## the 180° domain wall on (21-30) in wurtzite BeO, an IDB* with a kink every 2½ cells, whose step moves those kinks
r²SCAN+rVV10 results
remark: this method missed its lab check
lattice expansion perpendicular to the wall plane: 2 pm

## freestanding (100)-oriented tetragonal Hf₀.₅Zr₀.₅O₂ (P42/nmc) thin film with a thickness of 8 cation layers, bare 2×1 slab, Hf and Zr on alternating cation planes, indices based on a 3.6 × 3.6 × 5.2 Å unit cell
LDA on r²SCAN+rVV10 geometries results
remark: not checked against measurements; it may have no barrier to the lower form; only metastable
E_surf (mean of both faces): 1.9 J/m^2
excess energy over the monoclinic bulk crystal (space group P21/c): 637.1 meV per cation
abs(E_vac(top face) − E_vac(bottom face)): 1.41 eV

## gaseous AgO, name: silver monoxide
ωB97M-V//ωB97X-D3(BJ) results
remark: not checked against measurements; may be wrong, to judge by measurements
electron affinity (adiabatic): 1.17 eV

## free-standing (100) film of 4 cation layers cut from body-centred tetragonal (P42/mnm) GaN, Miller indices referred to a 5.5 × 5.5 × 3.2 Å cell, clean surface
HSE06 on r²SCAN+rVV10 geometries results
remark: not checked against measurements; the k-mesh can miss a band edge
VBM depth below the mean vacuum level of the two faces: 6.23 eV
mean electron affinity of the two faces: 3.11 eV
computed VBM–CBM gap (counting any surface states): 3.1 eV

## vacuum-separated ZrO₂ (101) slab containing 6 cation planes and constructed from the non-centrosymmetric orthorhombic structure (space group Pca2_1), polar c axis, 1 O²⁻ moved from the negative face to the positive face per 1×2 surface supercell of 74 Å²
one-shot HSE06 on r²SCAN+rVV10 orbitals and geometries results
remark: not checked against measurements; the k-mesh can miss a band edge
ionisation energy of the positively polarised face: 7.21 eV
ionisation energy at the polarisation's negative face: 6.92 eV
electron affinity (EA) on the face with positive polarisation charge: 2.26 eV
electron affinity (EA) on the face with negative polarisation charge: 1.97 eV
computed VBM–CBM gap (counting any surface states): 5.0 eV

## decomposition SiH₃F* → SiH₃* + F* over Si-terminated PtSi(011), indexed with b < a < c
harmonic transition-state theory on r²SCAN+rVV10//rev-vdW-DF2 results
remark: the same calculation in rev-vdW-DF2 missed its lab check on barriers
log₁₀ of the forward rate constant kf (s⁻¹) at 200 °C: 6.5
log₁₀ of the forward rate constant kf (s⁻¹) at 300 °C: 7.4
log₁₀ of the forward rate constant kf (s⁻¹) at 400 °C: 8.0
log₁₀(k_−1/s⁻¹), reverse step, per site with θ = 1 for each reacting adsorbate, T = 300 °C: -6.3
log10 γ at 300 °C, γ = reaction probability per gas-surface collision: -5.1

## one N atom replacing one O atom in amorphous In-Ga-Zn oxide (In:Ga:Zn atomic ratio 5:1:3), averaged over sites
HSE results
remark: a learned potential made the glass; not checked against measurements, and a related check on crystals missed; the RPA puts such levels lower in energy
Ec − ε(+/−): 0.54 eV

## bare C54-TiSi2(001), C atom (bonded to O and W, and to Ti of the surface) of intact adsorbed W(CO)6, coverage 0.64 per nm²
r²SCAN+rVV10 results
remark: the thin slab distorts; the surface is metastable, as it has a lower form; at best metastable, as a reacted form is lower
d(C–O): 1.18 Å
d(C–W): 1.99 Å
r(C_ads–Ti_surf): 2.44 Å
vertical distance above the highest heavy atom of the adsorbate-free surface: 2.4 Å

## bare Ir(111) surface, surface Ir atom (bonded to 9 Ir, and to Cl of the adsorbate; 0.1 Å above the adsorbate-free surface's top heavy atom) beside intact adsorbed MoO2Cl2, adsorbate coverage of 0.98 per nm²
r²SCAN on r²SCAN+rVV10 geometries results
remark: partly dissociated, with a bond stretched by over 18%; at best metastable, as a reacted form is lower
ground-state Bader charge of Ir: 0.11 e
net Bader charge of the core-ionized iridium atom, core-hole charge included: -0.06 e

## SiCl₄ adsorbed on hydroxylated monoclinic HfO₂(-111) with 2.3 × 10¹⁴ terminal and 2.3 × 10¹⁴ bridging OH per cm², molecular adsorption, coverage 0.76 nm⁻²
r²SCAN+rVV10 results
remark: not checked against measurements; at best metastable, as a reacted form is lower in r2SCAN+rVV10
ΔE_ads (negative means binding): -1.32 eV

## pristine Pt(111), one impact of a neutral 14.3 eV Xe atom, projectile launched 45° from the normal, aimed to miss one top-layer platinum atom by 1.08 Å and another by 1.87 Å, 0 K substrate
r²SCAN molecular dynamics results
remark: one trajectory, not a mean
kinetic energy of all atoms neither sputtered nor reflected at the end of the run (339 fs): 2.66 eV
ΔE_pot at end of run (339 fs): 2.49 eV
energy dissipated by the damping representing the surrounding solid by the end of the 339 fs run: 1.90 eV

## non-crystalline InGaZnO₄ formed by cooling at 3 kelvin per picosecond, O atom (bonded to 1 In, 1 Ga and 2 Zn; 3.90 Å from the defect) at an O vacancy holding one H (charge -1; as H on metal; the missing O was bonded to 3 Ga; nearest metals Ga at 1.9 Å, Ga at 2.4 Å, Ga at 2.5 Å, Ga at 2.7 Å and Zn at 3.4 Å)
LAK on r²SCAN geometries results
remark: such values missed their lab check; a learned potential made the glass; it may ionize in a larger cell; metals trap two of the electrons, and in HSE06 such forms are almost never as stable as charge +1
¹⁷O quadrupole coupling constant (C_Q): -2.42 MHz

## pristine Ru(0001), reaction Ru(tmm)(CO)3 → C7H5O3Ru* + H* (by C-H scission; Ru(tmm)(CO)3 = tricarbonyl(trimethylenemethane)ruthenium) at a full inhibitor layer of butanal (bound by butanal → C4H7O* + ½ H2; 3.8 per nm²), less one molecule per cell,, slab cell with a surface area of 1.57 nm²
optB88-vdW//r²SCAN+rVV10 results
remark: not checked against measurements; the inhibitors move aside, over an unknown barrier
reaction energy from the separated reactants to the adsorbed products: -0.75 eV

## hydroxyl-terminated wurtzite ZnO(0001) with bridging OH at a surface density of 5.6 nm⁻², Ga atom (in C4H10Ga; bonded to 2 C, and to 2 O of the surface) of the adsorbed product of the step O-H* + GaEt3 → O-GaEt2* + C2H6, adsorbate coverage of 0.92 per nm²
HSE06 ΔSCF on r²SCAN+rVV10 geometries results
remark: not checked against measurements; the slab has an unscreened polarization field; the product may have lower forms
core-level Ga 2p3/2 binding-energy shift (relative to Ga bonded to 3 C in gaseous GaEt3): -3.15 eV

## bare NiSi(010), in the setting Pnma, whose b is the shortest axis, F atom (in FSi; bonded to Si) of reacted SiF2 (split into FSi (on Ni and Si) and F (on Si)), coverage 0.89 per nm²
r²SCAN on r²SCAN+rVV10 geometries results
remark: the thin slab distorts; the surface is metastable, as it has a lower form; other products may be lower
ground-state Bader charge of F: -0.85 e
net Bader charge of the core-ionized fluorine atom, core-hole charge included: -0.08 e
Bader electrons gained by the adsorbate upon core-hole creation (overestimates the charge transfer): 0.96

## product complex of the gas-phase reaction Hf(N(CH3)2)3Cp + HOSiH2OSiH2OH → Hf(OSiH2OSiH2OH)(N(CH3)2)3 + CpH, singlet; second reactant: a molecular model of a pair of neighbouring silanols; surface modeled: silica
ωB97X-D3(BJ) results
H-C bond distance (bond that forms during the reaction): 1.11 Å
Mayer bond index of the H-C bond that the reaction creates: 0.90

## SiH₃N(CH₃)₂ adsorption on Ru/Si-terminated CsCl-type RuSi(110)
rev-vdW-DF2 results
remark: this method missed its lab check
binding energy to the surface (negative if bound): -2.11 eV
formation energy w.r.t. CH₄(g) + NH₃(g) + SiH₄(g) + H₂(g): -0.49 eV

## gas-phase reaction Ti(N(CH3)2)3Cp → Ti(N(CH3)2)2Cp + N(CH3)2
a collision-limit estimate on CCSD(T)//PBE0-D3(BJ) with Lindemann falloff results
remark: not checked against measurements
log10(k_max / s⁻¹) at 300 °C in 100 Pa N₂, with k_max an upper bound on the rate constant: -6.8

## H-terminated Si(001)-(2×1) except at the reaction site, reaction SiH3* + H* → SiH2* + H2(g) (elimination from an adsorbed fragment; the group's H leaves with the other site's H) at the two atoms of one dimer (Ge-SiH3 and Ge-H), lateral cell area of 2.36 nm²
RPBE//r²SCAN+rVV10 results
remark: not checked against measurements
reaction energy including product desorption, at the best site found: 1.01 eV

## a stack of SiO2 on GaN(1-100), interface 1
TASK results
remark: one small model of the interface; the same calculation in HSE06 missed its lab check
valence band discontinuity, Ev(GaN) − Ev(amorphous SiO₂): 0.74 eV
conduction band offset, EC(a-SiO₂) − EC(GaN): 4.64 eV

## amorphous indium gallium zinc oxide with an atomic ratio of In:Ga:Zn = 5:1:6, O atom (bonded to 1 In and 3 Zn at 1.98 to 2.09 Å), defect-free quenched configuration #3
r²SCAN with semicore states results
remark: such values missed their lab check; a learned potential made the glass; the sign means little, as η is near 1
¹⁷O quadrupole coupling constant (C_Q): -2.27 MHz

## Cl substituting for Si at the coincidence interface of tetragonal MoSi₂(110) with Ti-terminated TiN(111), 1 solute per 0.71 nm², 4:9 surface unit cell match, twist angle 0.1°, TiN strain 0.9% and 0.6%
r²SCAN results
remark: not checked against measurements; an idealized interface, with no sites tried inside the TiN
energy of the solute at its most stable segregation site minus that on a substitutional site in bulk MoSi₂: -1.66 eV

## [WO₂(C₂H₃O₂)₂(OH)₂]²⁻(aq), distorted octahedral, singlet, ligand bound by 2 carboxyl O; ligand, in any protonation state: acetate
B3LYP-D4/C-PCM with no outer waters results
harmonic wavenumber of the highest-frequency mode: 3792 cm-1

## rupture of the Si–N linkage upon HF₂⁻ attack on Si(NH₂)F₂–NHSiH₃ (a molecular model of silicon nitride) in aqueous media, 3 additional explicit H₂O, etchant at 1 mol L⁻¹, associative reaction path
PBE0-D3(BJ)/SMD//B3LYP-D4 results
remark: this method missed its lab check
relative Gibbs energy of the pre-reactive complex (25 °C, separated reactants as zero): 25.0 kJ/mol
Gibbs free energy of the first transition state (Si-F bond formation and H transfer) relative to the separated reactants at 25 °C: 37.2 kJ/mol
Gibbs energy change from the separated reactants to the first intermediate (adduct) at 25 °C: -2.7 kJ/mol
G_rel of the 2nd TS (2 H transfers, T = 25 °C, zero at isolated reactants): 22.8 kJ/mol
ΔG(IM2) relative to isolated reactants (adduct, T = 25 °C): -1.3 kJ/mol
Gibbs free energy of the product complex relative to the separated reactants at 25 °C: -79.8 kJ/mol

## the gas-phase dissociative ionization e⁻ + In(OiPr)3 → In(OiPr)2 + OiPr⁺ (rearranged) + 2 e⁻
B2GP-PLYP-D3(BJ)//ωB97X-D3(BJ) results
remark: not checked against measurements
Eth (thermochemical, 0 K): 8.75 eV

## perovskite (SrTiO₃)_4 cell with Al occupying 1 and Ta occupying 1 of the Ti positions, stress-free P4/m structure, most stable ordering found, pseudocubic frame with a ≤ b ≤ c
DFT-LDA results
remark: the same calculation in PBEsol on the r2SCAN+rVV10 structure missed its lab check
ε∞ along a: 5.29
ε∞ along b: 5.29
cc component of the high-frequency dielectric tensor ε∞: 5.43

## F dopant at the O site of amorphous In-Ga-O with cation ratio In:Ga = 1:2, site: O, original first shell: 3 Ga at 1.90/1.90/1.97 Å + 1 In at 2.54 Å
HSE06 (relaxed in HSE06) results
remark: a learned potential made the glass; not checked against measurements; one site in one model
reaction energy for filling the oxygen vacancy with ½F₂ (charge state 0 → +1, Fermi level at the CBM, negative if favorable): -4.50 eV
reaction energy for filling the oxygen vacancy with ½F₂ (charge state +2 → +1, Fermi level at the CBM, negative if favorable): -4.56 eV

## amorphous indium gallium zinc oxide with an atomic ratio of In:Ga:Zn = 2:1:2, In atom (bonded to 6 O at 2.12 to 2.24 Å), defect-free quenched configuration #3
LAK on r²SCAN geometries results
remark: such values missed their lab check, which had only other elements; a learned potential made the glass
C_Q (e²qQ/h) of ¹¹⁵In: -176 MHz

## aqueous conversion of [Ru(H2P2O7)(H2O)5]⁺ (octahedral, doublet, ligand bound by 1 phosphoryl O, protonated at phosphoryl O ×2) to [Ru(H2P2O7)(H2O)4]⁺ (octahedral, doublet, ligand bound by 2 phosphoryl O, protonated at phosphoryl O ×2), balanced by liquid water; ligand, in any protonation state: pyrophosphate
LC-ωPBE-D3(BJ)/SMD//B3LYP-D4 with no outer waters results
remark: not checked against measurements
standard Gibbs energy change (ΔG°, 25 °C): -15.9 kJ/mol

## the reaction Mo(PF2)2(PF3)2* → Mo(PF2)(PF3)2* + PF2* on Mo(110)
optB88-vdW//rev-vdW-DF2 results
remark: the same calculation in rev-vdW-DF2 missed its lab check; an earlier saddle may be higher
activation energy (Ea) relative to the adsorbed reactant state: 0.55 eV

## gaseous RuH(CO)4, name: tetracarbonylhydridoruthenium
ωB97X-D3(BJ) results
Hirshfeld charge of the ruthenium atom: 0.21 e
Hirshfeld charge of the hydrogen atom: -0.09 e
minimum Hirshfeld fragment charge of one carbonyl ligand: -0.04 e
Hirshfeld charge of the most positive CO ligand: -0.03 e
Hirshfeld spin population on the Ru atom: 0.59
Hirshfeld spin population on the H atom: 0.01

## amorphous Ga-Zn mixed oxide with a molar Ga-to-Zn ratio of 1:5, Zn atom (neighbours O at 1.97, 1.97 and 2.27 Å; nearest metal Zn at 2.62 Å; 1.92 Å from the defect) with the most spin in its sphere at an O vacancy holding one H (charge 0; as H on metal; the missing O was bonded to 4 Zn; nearest metals Zn at 1.9 Å, Zn at 1.9 Å, Zn at 1.9 Å, Zn at 2.7 Å and Zn at 2.9 Å)
HSE06 on r²SCAN geometries results
remark: a learned potential made the glass; it may ionize in a larger cell; this form is never the stable one in HSE06
s-like net spin within the atom's PAW radius: 0.089 electrons
p component of the local spin magnetization in the PAW sphere: 0.059 electrons
atomic d spin population ρd within the PAW radius: 0.008 electrons